Calculated properties

With r2SCAN on HSE06 geometries, we obtain for v_P–Mg_Ga in GaP (Q = -3, S = 1/2, point group ~Cs) a total gallium spin population of 0.54 electrons, a total magnesium spin population of 0.06 electrons and a total phosphorus spin population of 0.40 electrons.
Calculations on v_Zn–N_O in ZnO (charge -2, Cs symmetry, local vibrational mode: the 3rd highest of 3, in a phonon gap) with DFT-r2SCAN yield a fractional contribution of the defect's nitrogen atom to the kinetic energy of the mode of 0.35, a fraction of the mode's kinetic energy on a Zn atom 1.90 Å from the defect's N atom (larger fraction of 2 such atoms) of 0.09, a kinetic energy fraction of the mode localized on the smaller contributor of the 2 Zn neighbors at 1.90 Å from the defect N of 0.09, a kinetic energy distribution (KED) fraction for one zinc atom 1.91 Å from the defect's nitrogen of 0.08, a mode KE fraction on one nearby O of 0.07 and an angle between the c axis and the displacement of the defect N atom of 67 degrees.
Calculations on S on O's site next to interstitial H in α-quartz SiO2 (P3221) (in its lowest form at each charge) with DFT-HSE06 (remark: not checked against measurements) yield a V_rel (q = +1, EF = VBM) of 17.8 Å^3, a relaxation volume in charge state +1 with the Fermi level at the conduction band minimum of 34.6 Å^3, a rate of change of the formation energy with equibiaxial tensile strain in (001), charge +1, Fermi level at the top of the valence band of -63 meV/%, a strain sensitivity of the defect formation energy under [100] uniaxial tensile stress, signed minimum over orientations (q = +1, Fermi level at VBM) of -55 meV/% and a maximum strain derivative of the defect formation energy over orientations, uniaxial tension along [100], charge state +1, Fermi level at the VBM of -13 meV/%.
Calculations on a B atom (in BF2; bonded to 2 F, and to N of the surface) of reacted BF3 (split into BF2 (on Al and N) and F (on Al)) on bare AlN(10-10) (coverage 1.08 per nm²) with HSE06 ΔSCF on r2SCAN+rVV10 geometries (remark: its lab check passed, but had no case like this; other products may be lower; less sure, as electrons probably drifted into a level that the hole pulls down) yield a B 1s BE (vs. E_vac of the adsorbate-free surface, one-point calibration to experiment) of 199.13 eV.
With CCSD(T) with measured sublimation enthalpies, we obtain for the reaction Cu(P(CH3)3)(acac)(g) + 7/4 O2(g) → Cu(s) + CH3C(O)CHCO(g) + P(CH3)3(g) + CO2(g) + 3/2 H2O(g) (acac: acetylacetonate) a ΔHr at 298 K of -6.04 eV.
Calculations on the point defect Pb_Al in corundum (Al2O3) (total magnetization (μB): 1 for q = 0, 0 for q = -1) with HISS (remark: such values missed their lab check) yield a lattice relaxation energy in charge state 0, starting from the relaxed structure of charge state -1 of 1.37 eV, a Huang–Rhys factor for lattice relaxation after the charge-state change -1 → 0, evaluated in charge state 0 of 29, an effective phonon energy at charge 0, 0/-1 configuration coordinate of 39 meV, a lattice relaxation energy in charge state -1, starting from the relaxed structure of charge state 0 of 1.48 eV, a Huang–Rhys factor for lattice relaxation after the charge-state change 0 → -1, evaluated in charge state -1 of 32 and an effective phonon energy at charge -1, 0/-1 configuration coordinate of 38 meV.
Calculations on CH2CHCH2 adsorbed on Si-terminated IrSi(011) (axes b < a < c) precovered with 5.1 Cl per nm² (1.57 nm² cell) with RPBE//rev-vdW-DF2 (remark: the same calculation in rev-vdW-DF2 missed its lab check on clean surfaces) yield a formation energy with CH4(g) and H2(g) as reference states of 4.29 eV and a shift in adsorption energy vs. the clean surface (positive if weaker) of 1.37 eV.
With ωB97M(2) with measured sublimation enthalpies, we obtain for the reaction NiCp2(g) + CH3CH(CH3)OH(g) → Ni(s) + 2 CpH(g) + CH3C(CH3)O(g) (remark: the same calculation in ωB97M-V missed its lab check) a ΔHr at 298 K of 0.79 eV.
With DFT-r2SCAN, we obtain for an O atom (bonded to 1 In, 1 Ga and 1 Zn; 2.90 Å from the defect) at an O vacancy (charge 0; the missing O was bonded to 1 In, 1 Ga and 2 Zn; nearest metals Zn at 1.6 Å, Zn at 1.7 Å, In at 2.2 Å, Ga at 2.4 Å and Zn at 2.8 Å) in In-Ga-Zn oxide (amorphous, 1:3:6 metal atomic ratio) (remark: such values missed their lab check; a learned potential made the glass) an oxygen-17 quadrupolar coupling C_Q of 5.56 MHz and an asymmetry ηQ of the quadrupole coupling tensor of 0.30.
Calculations on a C atom (bonded to H, 2 C and Hf; C-C 1.43 to 1.46 Å, C-Hf 2.38 Å) of intact adsorbed Hf(MeCp)2Me(OMe) on clean Ru(0001) (surface coverage 0.63 nm⁻²) with RPBE ΔSCF on r2SCAN+rVV10 geometries (remark: its lab check passed, but had no case like this; partly dissociated, with a bond stretched by over 18%; at best metastable, as a reacted form is lower) yield a binding energy of the C 1s photoemission line (zero at the Fermi level, calibrated using one measured line) of 283.95 eV.
Calculations on Zn_Ga–S_O in β-Ga2O3 (C2/m) (most stable configuration of each charge state) with DFT-r2SCAN (remark: not checked against measurements) yield a V_rel (q = -1, EF = VBM) of 13.3 Å^3, a relaxation volume in charge state -1 with the Fermi level at the conduction band minimum of 6.1 Å^3, a rate of change of the formation energy with equibiaxial tensile strain in (001), charge -1, Fermi level at the top of the valence band of -170 meV/% and a first derivative of the defect formation energy with respect to tensile strain, [100] uniaxial stress, q = -1, Fermi level pinned at the top of the valence band of -20 meV/%.
With HSE06-D3(BJ)//r2SCAN+rVV10, we obtain for the etch step (*Si)2(*SiCl)Si• + Cl2(g) → (*Si)2(*SiCl)SiCl + Cl(g) (the dangling bond taking Cl from Cl2) on Cl-terminated Si(100)-(2×1) (one Cl per dimer atom) (simulation box with 1.18 nm² in-plane area) (remark: not checked against measurements; a state is metallic, and so sensitive to the k-mesh; its electronic state is in doubt; the by-product is still bonded; without the halogen atom's spin-orbit coupling) a reaction energy from separated reactants to adsorbed products of -2.40 eV.
With harmonic transition-state theory on r2SCAN+rVV10//rev-vdW-DF2, we obtain for the dissociation of adsorbed H2O into adsorbed OH and H on Rh(211) with 1.7 preadsorbed Cp ligands per nm² (slab area 1.78 × 10⁻¹⁴ cm² per cell) (remark: the same calculation in rev-vdW-DF2 missed its lab check on clean surfaces' barriers; the search may have missed a lower arrangement of the layer; the slab's lower magnetic state isn't used) a log10 of the forward rate constant in s⁻¹ at 200 °C of 6.0, a log10 of the forward rate constant in s⁻¹ at 300 °C of 7.1, a log10 of the forward rate constant in s⁻¹ at 400 °C of 7.9 and a 300 °C reverse rate constant per site at unit coverages, log10(k/s⁻¹) of 1.7.
Calculations on interstitial silicon just below the aluminum-terminated (110) surface of Al3Ti (Si areal density 1.4 nm⁻², energetically preferred site in the top 2.15 Å of the solid) with BEEF-vdW on rescaled rev-vdW-DF2 geometries (remark: the same calculation in rev-vdW-DF2 missed its lab check on pure metals; metastable, as a structure with a displaced host atom lies over 1 eV lower; reference state: metastable, as a structure with a displaced host atom lies lower) yield an energy relative to adsorbed Si of 1.46 eV.
Calculations on the mean spectrum of 8 random O atoms in amorphous In-Ga oxide (In:Ga = 2:1) (defect-free, quenched sample 4, 1 eV broadening, energy scale calibrated to ZnO's measured peak) with LAK with a full core hole on r2SCAN geometries (remark: not checked against measurements; a learned potential made the glass) yield an O K-edge absorption cross section at the 1st of 2 peaks of 0.96 Mb and a cross section at the 2nd of 2 maxima in the O K-edge NEXAFS of 0.82 Mb.
Calculations on a Ga atom (bonded to 5 O; 3.10 Å from the defect) at interstitial H (charge -1; as a hydroxyl; nearest metals Ga at 2.4 Å, In at 2.7 Å, In at 2.8 Å, Ga at 3.0 Å and Ga at 3.1 Å) in amorphous ternary oxide containing indium and gallium in a mole ratio of 1 to 1 with LAK on r2SCAN geometries (remark: such values missed their lab check; a learned potential made the glass; it may ionize in a larger cell; metals trap two of the electrons, and in HSE06 such forms are almost never as stable as charge +1) yield a gallium-71 quadrupolar coupling C_Q of 21.0 MHz.
Calculations on vacancy-mediated migration of Ca in NiSi2 (Fm-3m) (substitutional on the Si site, paired with V_Si) with DFT-r2SCAN (remark: not checked against measurements) yield a vacancy–solute binding energy, positive for attraction of 1.31 eV.
Calculations on the aqueous cleavage of the Si-O bond of Si(CH=CH2)(CH3)2-OSiH3 (a cluster model of a silylated oxide or low-k film) by F⁻ (associative pathway, 3 additional explicit waters, etchant concentration 1 mol/L) with PBE0-D3(BJ)/SMD//B3LYP-D4 (remark: this method missed its lab check; the change with temperature is unreliable) yield a decadic logarithm of the Eyring–Polanyi rate per bond in s⁻¹ at 80 °C with etchant at 1 mol dm⁻³ of -2.6.
With DFT-HSE06, we obtain for Au on Zn's site in Zn4SeS3 (P-43m) (an ordered alloy, with the pure elements as reservoirs) (remark: not checked against measurements) an E_form (EF at midgap) of 2.58 eV, a defect charge state q (EF at midgap) of -1 e, an energy of formation for net charge +1 with the electron chemical potential at the VBM of 2.84 eV, an energy of formation for net charge 0 with the electron chemical potential at the VBM of 3.10 eV and an energy of formation for net charge -1 with the electron chemical potential at the VBM of 4.10 eV.
With r2SCAN+rVV10, we obtain for the reaction Ti(NMe2)3* → Ti(NMe2)2* + NMe2* (further dissociation; following Ti(NMe2)4 → Ti(NMe2)3* + NMe2*; the grafted Ti is bonded to three O of the surface) on clean anatase TiO2 (101) surface (simulation box cross-sectional area: 1.16 nm2) a vacuum-aligned highest occupied eigenvalue of the initial slab of -4.89 eV, a slab ε_LUMO referenced to the vacuum level (before reaction) of -3.54 eV and a change in the supercell dipole moment along the outward surface normal from the pre-reaction surface to the TS of -0.10 e Å.
With DFT-r2SCAN, we obtain for an O atom (bonded to 2 Ga and 1 Zn; 3.78 Å from the defect) at interstitial H (charge -1; as a hydroxyl; nearest metals Ga at 2.5 Å, Zn at 2.5 Å, Ga at 2.5 Å, Ga at 2.7 Å and Ga at 2.8 Å) in amorphous ternary oxide containing gallium and zinc in a mole ratio of 2 to 1 (remark: such values missed their lab check; a learned potential made the glass; metals trap two of the electrons) an oxygen-17 quadrupolar coupling C_Q of 6.49 MHz and an asymmetry ηQ of the quadrupole coupling tensor of 0.24.
With PBEsol on rescaled r2SCAN geometries, we obtain for an excess argon atom in a-Ta2N (average over simulation cells, zero-point energy not included) (remark: not checked against measurements; the glass itself settled at a site, which makes this unsure; the chain of hops may not join up in DFT; a most stable site has a host atom moved to another place, and a lower one may have been missed; leaves out a cell with no converged saddle; for H in metallic glasses such barriers are mostly above the measured ones; a learned potential made the glass) an activation energy for diffusion Qd of 5.02 eV.
With DFT-HSE06, we obtain for Ca/Mo co-substituted Pca2₁ ZrO2 (Ca on 6.25% of cation sites, Mo on 6.25% of cation sites) (fully relaxed Zr28Ca2Mo2O64 supercell, one special quasi-random structure) (remark: not checked against measurements) a calculated bandgap energy (counting any defect levels) of 3.53 eV.
Calculations on a Ga atom (bonded to 4 O; 3.64 Å from the defect) at an O vacancy (charge 0; the missing O was bonded to 1 In, 1 Ga and 2 Zn; nearest metals Zn at 1.7 Å, In at 1.7 Å, Zn at 1.8 Å, Ga at 2.4 Å and Ga at 3.6 Å) in In-Ga-Zn oxide (amorphous, 1:4:1 metal atomic ratio) with HSE06 on r2SCAN geometries (remark: such values missed their lab check; a learned potential made the glass) yield a gallium-71 quadrupolar coupling C_Q of 11.5 MHz.
With RPBE//rev-vdW-DF2, we obtain for CH3CH2NH2 adsorbed on the Co/Si-terminated CoSi2(110) surface (remark: the same calculation in rev-vdW-DF2 missed its lab check on binding energies) a Gibbs free energy change on adsorption (harmonic) at 200 °C and 10 Pa of 0.76 eV, a Gibbs free energy change on adsorption (harmonic) at 300 °C and 10 Pa of 1.01 eV and a Gibbs free energy change on adsorption (harmonic) at 400 °C and 10 Pa of 1.27 eV.
Calculations on K migration by the vacancy mechanism in RhAl (Pm-3m) (on Rh's site, paired with a vacancy of Rh, rich limits set by the pure elements or spontaneous vacancies, ignoring other compounds) with DFT-r2SCAN (remark: this method missed its lab check; may not be converged with the cell's size; an upper bound; diffusion in real samples may be far faster) yield an activation energy of diffusion with equilibrium vacancies, Rh-rich of 4.87 eV and an activation energy of diffusion with equilibrium vacancies, Al-rich of 3.09 eV.
With DFT-r2SCAN, we obtain for an O atom (bonded to 3 In and 1 Zn at 1.99 to 2.37 Å) in In-Ga-Zn oxide (amorphous, 3:1:1 metal atomic ratio) (sample 5, generated by quenching, no defect introduced) (remark: such values missed their lab check; a learned potential made the glass) an oxygen-17 quadrupolar coupling C_Q of -2.72 MHz and an asymmetry ηQ of the quadrupole coupling tensor of 0.37.
With DFT-r2SCAN, we obtain for an excess carbon atom in a-Ta50N32O18 (in one cell, at the highest saddle of the easiest endless path, with nearby atoms N 1.46, Ta 2.15, Ta 2.17, Ta 2.26, Ta 2.27, Ta 2.60 Å away) (remark: a learned potential made the glass; no mode is imaginary here, as the unstable one also moves the host) a lowest of the three C vibrational frequencies with host atoms fixed of 352 cm-1, a second-highest of the three vibrational frequencies of C in the frozen host of 605 cm-1 and a highest of the three normal-mode frequencies of carbon in a rigid host of 763 cm-1.
With DFT-r2SCAN, we obtain for a Zn atom (bonded to 4 O; 3.88 Å from the defect) at interstitial H (charge +1; as a hydroxyl; nearest metals Zn at 2.4 Å, Zn at 2.4 Å, Zn at 2.5 Å, Zn at 2.5 Å and In at 3.0 Å) in amorphous ternary oxide containing indium and zinc in a mole ratio of 1 to 3 (remark: such values missed their lab check; a learned potential made the glass; includes a lasting rearrangement of the glass) a ⁶⁷Zn quadrupolar coupling constant C_Q of -19.3 MHz and an asymmetry ηQ of the quadrupole coupling tensor of 0.32.
With G0W0@ωB97X-D3(BJ)//ωB97X-D3(BJ), we obtain for gaseous GeH3F (name: fluorogermane) an IE of occupied level 1, numbered from the top with degenerate levels merged of 12.8 eV, an IE of occupied level 2, numbered from the top with degenerate levels merged of 15.1 eV and an IE of occupied level 3, numbered from the top with degenerate levels merged of 19.6 eV.
Calculations on rock-salt MgO with 8 Zn for Mg in 16 formula units (one quasi-random cell, stress-free, space group P1, pseudocubic axes a ≤ b ≤ c) with r2SCAN+rVV10 (remark: not checked against measurements) yield a length of lattice vector a of 4.224 angstrom, a b of 4.225 angstrom, a length of lattice vector c of 4.225 angstrom and a cell volume per formula unit of 18.85 Å^3.
With r2SCAN+rVV10, we obtain for the band of the twist of NH2 bonded to two Hf (mixed with the wag of NH2 bonded to two Hf; one mode per cell) at the reacting site after the step N-H* + HfCl4 → N-HfCl3* + HCl on aminated monoclinic HfO2(001), with 3.8 bridging NH2 and 3.8 bridging OH per nm² (1.1 nm² cell) (remark: such values missed their lab check in r2SCAN+rVV10; the product may have lower forms) a harmonic frequency ω of 701 cm-1 and an ω_harm (D in place of H) of 501 cm-1.